Simulation summary

compound & symmetry & system & theory & remark & ¹⁷O A_iso [MHz] & ¹⁷O dipolar hyperfine coupling T (A∥ = a_iso + 2T) [MHz] & ¹⁷O quadrupole coupling constant [MHz] & net unpaired spin inside the atomic Voronoi polyhedron [electrons] \\
\hline
theta-aluminium oxide & - & vacancy–N defect pair (V_Al–N_O), charge 0, spin 1, on the Al site with 4 O at a mean 1.77 Å and the O site with 3 Al at a mean 1.83 Å, about Cs symmetry, nucleus: O with 3 Al at 1.76 to 1.89 Å, 2.35 Å from the atom with the most spin, mean of 2 alike & DD-PBE0 on HSE06 geometries & - & -12.6 & -4.22 & 3.16 & 0.049 \\
monoclinic hafnium dioxide & P2_1/c & Sn–N defect pair (Sn_Hf–N_O), charge 0, spin 1/2, on the O site with 3 Hf at a mean 2.08 Å, about C1 symmetry, nucleus: O with 3 Hf at 2.03 to 2.14 Å, 2.87 Å from the atom with the most spin & DD-PBE0 on HSE06 geometries & this charge is never the stable one & -6.78 & -4.53 & -0.71 & 0.026 \\